Formula; Method; Remark; Result
a-Te25O62.5Li9.4Nb3.1; r2SCAN+rVV10; "a learned potential made the glass; this method failed its lab check; its conductivities tend to be low"; "Allen–Feldman κ at 100 K 0.304 W/(m K); Allen–Feldman κ at 150 K 0.398 W/(m K); Allen–Feldman κ at 200 K 0.465 W/(m K); Allen–Feldman κ at 250 K 0.513 W/(m K); Allen–Feldman κ at 400 K 0.592 W/(m K); Allen–Feldman κ at 500 K 0.616 W/(m K)"
amorphous Si77La23 oxide; r2SCAN+rVV10; "a learned potential made the glass; this method failed its lab check; its conductivities tend to be low"; "Allen–Feldman κ at 100 K 0.360 W/(m K); Allen–Feldman κ at 150 K 0.484 W/(m K); Allen–Feldman κ at 200 K 0.571 W/(m K); Allen–Feldman κ at 250 K 0.635 W/(m K); Allen–Feldman κ at 400 K 0.753 W/(m K); Allen–Feldman κ at 500 K 0.797 W/(m K)"
a-Si18.2Al10.5B7.6O63.6; r2SCAN+rVV10; "a learned potential made the glass; this method failed its lab check; its conductivities tend to be low"; "Allen–Feldman κ at 100 K 0.388 W/(m K); Allen–Feldman κ at 150 K 0.544 W/(m K); Allen–Feldman κ at 200 K 0.656 W/(m K); Allen–Feldman κ at 250 K 0.738 W/(m K); Allen–Feldman κ at 400 K 0.885 W/(m K); Allen–Feldman κ at 500 K 0.939 W/(m K)"
a-Sn24.3Ga10.9O64.9; r2SCAN+rVV10; "a learned potential made the glass; this method failed its lab check; its conductivities tend to be low"; Allen–Feldman κ at 600 K 0.968 W/(m K)
amorphous La92Hf8 oxynitride with 8% N; r2SCAN+rVV10; "a learned potential made the glass; this method failed its lab check; its conductivities tend to be low"; Allen–Feldman κ at 600 K 0.790 W/(m K)
amorphous germanium-antimony-selenium (50 at.% Ge, 11 at.% Sb and 39 at.% Se); r2SCAN+rVV10; "a learned potential made the glass; this method failed its lab check; its conductivities tend to be low"; Allen–Feldman κ at 600 K 0.207 W/(m K)
a-Si26.2P6.1O67.7; r2SCAN+rVV10; "a learned potential made the glass; this method failed its lab check; its conductivities tend to be low"; Allen–Feldman κ at 600 K 1.04 W/(m K)
a-Ti19Ta7.7Pb4Si2.7O66.6; r2SCAN+rVV10; "a learned potential made the glass; this method failed its lab check; its conductivities tend to be low"; Allen–Feldman κ at 600 K 1.02 W/(m K)
a-Sn21.7Mg8.7Ge5.8O63.8; r2SCAN+rVV10; "a learned potential made the glass; this method failed its lab check; its conductivities tend to be low"; Allen–Feldman κ at 600 K 0.949 W/(m K)
amorphous indium-antimony-tellurium-selenium (17 at.% In, 12 at.% Sb, 63 at.% Te and 8 at.% Se); r2SCAN+rVV10; "a learned potential made the glass; this method failed its lab check; its conductivities tend to be low"; "Allen–Feldman κ at 100 K 0.136 W/(m K); Allen–Feldman κ at 150 K 0.141 W/(m K); Allen–Feldman κ at 200 K 0.143 W/(m K); Allen–Feldman κ at 250 K 0.144 W/(m K); Allen–Feldman κ at 400 K 0.146 W/(m K); Allen–Feldman κ at 500 K 0.146 W/(m K)"
amorphous Si70Sr24Al6 oxynitride with 68% N; r2SCAN+rVV10; "a learned potential made the glass; this method failed its lab check; its conductivities tend to be low"; Allen–Feldman κ at 600 K 1.04 W/(m K)
amorphous germanium-silicon-tellurium-selenium (29 at.% Ge, 21 at.% Si, 42 at.% Te and 8 at.% Se); r2SCAN+rVV10; "a learned potential made the glass; this method failed its lab check; its conductivities tend to be low"; Allen–Feldman κ at 600 K 0.142 W/(m K)
a-HZO (Hf:Zr = 93:7); r2SCAN+rVV10; "a learned potential made the glass; this method failed its lab check; its conductivities tend to be low"; Allen–Feldman κ at 600 K 1.04 W/(m K)
amorphous Al54Si46 oxide; r2SCAN+rVV10; "a learned potential made the glass; this method failed its lab check; its conductivities tend to be low"; "Allen–Feldman κ at 100 K 0.478 W/(m K); Allen–Feldman κ at 150 K 0.696 W/(m K); Allen–Feldman κ at 200 K 0.854 W/(m K); Allen–Feldman κ at 250 K 0.971 W/(m K); Allen–Feldman κ at 400 K 1.17 W/(m K); Allen–Feldman κ at 500 K 1.24 W/(m K)"
amorphous Ga12Te88; r2SCAN+rVV10; "a learned potential made the glass; this method failed its lab check; its conductivities tend to be low"; "Allen–Feldman κ at 100 K 0.127 W/(m K); Allen–Feldman κ at 150 K 0.131 W/(m K); Allen–Feldman κ at 200 K 0.133 W/(m K); Allen–Feldman κ at 250 K 0.133 W/(m K); Allen–Feldman κ at 400 K 0.134 W/(m K); Allen–Feldman κ at 500 K 0.134 W/(m K)"
amorphous germanium-tellurium-selenium (11 at.% Ge, 23 at.% Te and 66 at.% Se); r2SCAN+rVV10; "a learned potential made the glass; this method failed its lab check; its conductivities tend to be low"; "Allen–Feldman κ at 100 K 0.120 W/(m K); Allen–Feldman κ at 150 K 0.124 W/(m K); Allen–Feldman κ at 200 K 0.126 W/(m K); Allen–Feldman κ at 250 K 0.127 W/(m K); Allen–Feldman κ at 400 K 0.128 W/(m K); Allen–Feldman κ at 500 K 0.128 W/(m K)"
amorphous germanium-antimony-tellurium-selenium (20 at.% Ge, 22 at.% Sb, 27 at.% Te and 31 at.% Se); r2SCAN+rVV10; "a learned potential made the glass; this method failed its lab check; its conductivities tend to be low"; "Allen–Feldman κ at 100 K 0.141 W/(m K); Allen–Feldman κ at 150 K 0.148 W/(m K); Allen–Feldman κ at 200 K 0.151 W/(m K); Allen–Feldman κ at 250 K 0.152 W/(m K); Allen–Feldman κ at 400 K 0.154 W/(m K); Allen–Feldman κ at 500 K 0.154 W/(m K)"
amorphous Hf71Al19Zr10 oxide; r2SCAN+rVV10; "a learned potential made the glass; this method failed its lab check; its conductivities tend to be low"; Allen–Feldman κ at 600 K 1.01 W/(m K)
a-Sn24.3In7.7Ga3.2O64.9; r2SCAN+rVV10; "a learned potential made the glass; this method failed its lab check; its conductivities tend to be low"; "Allen–Feldman κ at 100 K 0.450 W/(m K); Allen–Feldman κ at 150 K 0.601 W/(m K); Allen–Feldman κ at 200 K 0.707 W/(m K); Allen–Feldman κ at 250 K 0.781 W/(m K); Allen–Feldman κ at 400 K 0.898 W/(m K); Allen–Feldman κ at 500 K 0.933 W/(m K)"
a-Ta21.7Ti5.6Zr2.4O70.3; r2SCAN+rVV10; "a learned potential made the glass; this method failed its lab check; its conductivities tend to be low"; Allen–Feldman κ at 600 K 0.857 W/(m K)
a-Si20.2Mg14.4Al4.3O61.2; r2SCAN+rVV10; "a learned potential made the glass; this method failed its lab check; its conductivities tend to be low"; Allen–Feldman κ at 600 K 1.26 W/(m K)
a-Ta17.5Bi15.5O67; r2SCAN+rVV10; "a learned potential made the glass; this method failed its lab check; its conductivities tend to be low"; Allen–Feldman κ at 600 K 0.708 W/(m K)
amorphous Al53Ba47 oxide; r2SCAN+rVV10; "a learned potential made the glass; this method failed its lab check; its conductivities tend to be low"; Allen–Feldman κ at 600 K 0.681 W/(m K)
a-In28.1Sn9.9O62; r2SCAN+rVV10; "a learned potential made the glass; this method failed its lab check; its conductivities tend to be low"; Allen–Feldman κ at 600 K 0.876 W/(m K)
a-Hf12.8Zr9.9Y7.1Sc5.7O64.5; r2SCAN+rVV10; "a learned potential made the glass; this method failed its lab check; its conductivities tend to be low"; "Allen–Feldman κ at 100 K 0.435 W/(m K); Allen–Feldman κ at 150 K 0.613 W/(m K); Allen–Feldman κ at 200 K 0.742 W/(m K); Allen–Feldman κ at 250 K 0.832 W/(m K); Allen–Feldman κ at 400 K 0.972 W/(m K); Allen–Feldman κ at 500 K 1.01 W/(m K)"
a-Al27.6La12.4O60; r2SCAN+rVV10; "a learned potential made the glass; this method failed its lab check; its conductivities tend to be low"; Allen–Feldman κ at 600 K 1.08 W/(m K)
a-Zn32.7Hf8.9Ga3.1O55.3; r2SCAN+rVV10; "a learned potential made the glass; this method failed its lab check; its conductivities tend to be low"; "Allen–Feldman κ at 100 K 0.416 W/(m K); Allen–Feldman κ at 150 K 0.537 W/(m K); Allen–Feldman κ at 200 K 0.621 W/(m K); Allen–Feldman κ at 250 K 0.679 W/(m K); Allen–Feldman κ at 400 K 0.768 W/(m K); Allen–Feldman κ at 500 K 0.795 W/(m K)"
a-Si23.7Ti7.1Al3O66.2; r2SCAN+rVV10; "a learned potential made the glass; this method failed its lab check; its conductivities tend to be low"; Allen–Feldman κ at 600 K 1.06 W/(m K)
a-Hf34.2Al4.2O35.1N26.5; r2SCAN+rVV10; "a learned potential made the glass; this method failed its lab check; its conductivities tend to be low"; "Allen–Feldman κ at 100 K 0.390 W/(m K); Allen–Feldman κ at 150 K 0.530 W/(m K); Allen–Feldman κ at 200 K 0.641 W/(m K); Allen–Feldman κ at 250 K 0.726 W/(m K); Allen–Feldman κ at 400 K 0.868 W/(m K); Allen–Feldman κ at 500 K 0.914 W/(m K)"
amorphous antimony-selenium (56 at.% Sb and 44 at.% Se); r2SCAN+rVV10; "a learned potential made the glass; this method failed its lab check; its conductivities tend to be low"; Allen–Feldman κ at 600 K 0.171 W/(m K)
amorphous silicon-arsenic-antimony-selenium (9 at.% Si, 21 at.% As, 40 at.% Sb and 30 at.% Se); r2SCAN+rVV10; "a learned potential made the glass; this method failed its lab check; its conductivities tend to be low"; Allen–Feldman κ at 600 K 0.147 W/(m K)
a-In19.9Sn12.7Ga4.9O62.5; r2SCAN+rVV10; "a learned potential made the glass; this method failed its lab check; its conductivities tend to be low"; "Allen–Feldman κ at 100 K 0.433 W/(m K); Allen–Feldman κ at 150 K 0.571 W/(m K); Allen–Feldman κ at 200 K 0.668 W/(m K); Allen–Feldman κ at 250 K 0.736 W/(m K); Allen–Feldman κ at 400 K 0.841 W/(m K); Allen–Feldman κ at 500 K 0.872 W/(m K)"